PBEsol ΔSCF on r2SCAN+rVV10 geometries run on clean Cu(111), C atom (bonded to O and 3 C) of intact adsorbed tBuOH, adsorption density 1.14 nm⁻² (remark: its lab check passed, but had no case like this; the hole is probably overscreened in this small cell) finished: C 1s core-level binding energy (CLBE, Fermi-level reference, aligned to one measured peak) = 286.89 eV
PBEsol ΔSCF on r2SCAN+rVV10 geometries run on silanol-terminated SiO2 (α-cristobalite, (101) face) with 4.9 single ≡Si–OH sites per nm², C atom (in C12H21O5Ti; bonded to 3 C and Ti; C-C 1.38 to 1.52 Å, C-Ti 2.65 Å; one of 2 alike) of the adsorbed product of the step O-Ti(C5Me5)(OMe)2* + O3 → O-Ti(OMe)2(C5Me5O3)* (earlier: Ti(C5Me5)(OMe)3 binds at O-H and loses OMe as MeOH), adsorption density 0.61 nm⁻² (remark: its lab check passed, but had no case like this; the product may have lower forms) finished: BE(C 1s) relative to E_vac of the surface prior to adsorption (single-line experimental calibration) = 289.98 eV
PBEsol ΔSCF on r2SCAN+rVV10 geometries run on (2×2)-O/Ru(0001) (0.25 ML, hcp hollow), C atom (in C13H17HfO; bonded to H, 2 C and Hf; one of 8 alike) of reacted Hf(MeCp)2Me(OMe) (split into C13H17HfO (on O) and CH3 (on Ru)), adsorption density 0.57 nm⁻² (remark: its lab check passed, but had no case like this; other products may be lower; a charge-transfer final state, so the main line may lie higher) finished: C 1s core-level binding energy (CLBE, Fermi-level reference, aligned to one measured peak) = 284.60 eV
PBEsol ΔSCF on r2SCAN+rVV10 geometries run on clean β-Si3N4(0001) surface, C atom (bonded to H and 2 C, and to Si of the surface) of intact adsorbed Pt(MeCp)Me3, adsorption density 0.67 nm⁻² (remark: its lab check passed, but had no case like this; the surface is metastable, as it has a lower form; partly dissociated, with a bond stretched by over 18%; at best metastable, as a reacted form is lower) finished: BE(C 1s) relative to E_vac of the surface prior to adsorption (single-line experimental calibration) = 289.93 eV
HSE06 ΔSCF on r2SCAN+rVV10 geometries run on F-terminated amorphous Al2O3 (7.2 F nm⁻²), C atom (in CF; bonded to F, and to O and Al of the surface) of reacted CF2 (split into CF (on Al and O) and F (on Al)), adsorption density 0.90 nm⁻² (remark: its lab check passed, but had no case like this; one small patch, and a learned potential made the glass; the surface is metastable, as it has a lower form; other products may be lower; less sure, as electrons probably drifted into a level that the hole pulls down) finished: BE(C 1s) relative to E_vac of the surface prior to adsorption (single-line experimental calibration) = 296.26 eV
r2SCAN ΔSCF on r2SCAN+rVV10 geometries run on bare Si(111), with adatoms and rest atoms (2×2), C atom (in C5H7O2; bonded to H and 2 C) of reacted acetylacetone (enol) (split into C5H7O2 (on Si) and H (on Si)), coverage 0.65 per nm² (remark: the real surface's full reconstruction is left out; other products may be lower; less sure, as electrons probably drifted into a level that the hole pulls down) finished: BE(C 1s) relative to E_vac of the surface prior to adsorption (single-line experimental calibration) = 289.73 eV
PBEsol ΔSCF on r2SCAN+rVV10 geometries run on OH-terminated m-HfO2(-111) (terminal OH: 2.3 nm⁻², bridging OH: 2.3 nm⁻²), C atom (bonded to 2 H, N and C; one of 4 alike) of intact adsorbed SiH2(NEt2)2, adsorption density 0.57 nm⁻² (remark: its lab check passed, but had no case like this) finished: BE(C 1s) relative to E_vac of the surface prior to adsorption (single-line experimental calibration) = 290.18 eV
PBEsol ΔSCF on r2SCAN+rVV10 geometries run on (-111)-oriented monoclinic ZrO2 after surface hydroxylation (4.5 × 10¹⁴ OH/cm² in bridging sites), C atom (bonded to O, and to Zr of the surface) of intact adsorbed CO, adsorption density 0.75 nm⁻² (remark: its lab check passed, but had no case like this; less sure, as electrons probably drifted into a level that the hole pulls down) finished: BE(C 1s) relative to E_vac of the surface prior to adsorption (single-line experimental calibration) = 293.05 eV
RPBE ΔSCF on r2SCAN+rVV10 geometries run on bare Mo(110), C atom (bonded to 3 H and C; C-C 1.52 Å) of intact adsorbed Ru(EtCp)2, coverage 0.89 per nm² (remark: its lab check passed, but had no case like this; partly dissociated, with a bond stretched by over 18%) finished: C 1s core-level binding energy (CLBE, Fermi-level reference, aligned to one measured peak) = 284.94 eV
HSE06 ΔSCF on r2SCAN+rVV10 geometries run on bare AlN (10-10) substrate, C atom (in C2H6N; bonded to 3 H and N; C-N 1.46 Å) of the adsorbed product of the step Ti(NMe2)4 → Ti(NMe2)3* + NMe2*, adsorption density 1.08 nm⁻² (remark: its lab check passed, but had no case like this; the product may have lower forms) finished: BE(C 1s) relative to E_vac of the surface prior to adsorption (single-line experimental calibration) = 289.90 eV
HSE06 ΔSCF on r2SCAN+rVV10 geometries run on bare anatase TiO2(101), C atom (in C6H14N; bonded to H, N and 2 C; C-N 1.48 Å, C-C 1.53 Å) of the adsorbed product of the step SiH3* → SiH2* + H* (earlier: SiH3(NiPr2) dissociates at its bond to NiPr2), coverage 0.86 per nm² (remark: its lab check passed, but had no case like this; the product may have lower forms) finished: BE(C 1s) relative to E_vac of the surface prior to adsorption (single-line experimental calibration) = 290.43 eV